First-principles data

1. gaseous Mn(SiH3)(CO)4⁺, doublet, rearranged, cation of: tetracarbonyl(silyl)manganese: B2GP-PLYP-D3(BJ)//ωB97X-D3(BJ) E_elec(S = 3/2) − E_elec(S = 1/2) 1.28 eV
2. gaseous Ni(OH)(dmap)⁺, doublet, cation of: (1-dimethylamino-2-propoxo)(hydroxo)nickel: ωB97M-V//ωB97X-D3(BJ) E_elec(S = 3/2) − E_elec(S = 1/2) 0.41 eV